- monoclinic MgCa5Li8Si4N12 [C2/m]: HSE computed band gap Eg 3.9 eV
- trigonal Al2SbTe [P-3m1], neutral tellurium vacancy, Te-rich: r2SCAN+rVV10 E_form 3.8 eV
- rhombohedral intermetallic RuPdCu [R-3m], (0001) surface, sites: 2: RPA, on RPBE's structures H adsorption energy (RPA) -0.28 eV, RPA adsorption energy of CO -0.91 eV, E_ads(H) − E_ads(CO) (RPA) 0.64 eV
- trigonal MgCaPCl [P-3m1]: HSE formation energy -1.6 eV per atom
- monoclinic Ag5Hf2F13 (silver hafnium fluoride) [C2/m]: r2SCAN+rVV10 crystallographic density Dx 6.68 g cm⁻³, energy relative to the most stable decomposition products 25 meV/atom, cohesive energy per atom 4.69 eV per atom
- monoclinic TiO2 (titanium oxide) [C2/m]: r2SCANh computed band gap Eg 4.0 eV [observed: TiO2 (phase not stated): band gap 3.2 eV (pure)]
- monoclinic Sc4Hf2N5 (scandium hafnium nitride) [C2/m], (131) surface: r²SCAN surface formation energy 1.6 J/m²
- Ti2W5N8 [Cmmm]: DFT-LDA formation energy -0.8 eV per atom
- BiIn2AsO6 [R3]: HSEsol net magnetization 0.0 μB per atom
- hexagonal KNbTe2 (potassium niobium telluride) [P63/mmc]: HSE computed band gap Eg 1.1 eV
- rhombohedral Pb26BeS27 (lead beryllium sulfide) [R3m], no spin: r2SCAN+rVV10 formation energy -0.7 eV per atom
- trigonal intermetallic Ni2Ir5Pt2 [P-3m1], (0001) surface, slab: large: r²SCAN r2SCAN-calculated hydrogen adsorption energy ΔE_H -0.06 eV, r2SCAN-calculated oxygen adsorption energy ΔE_O 2.33 eV, r2SCAN-calculated ΔΔE_ads(H − O) -2.39 eV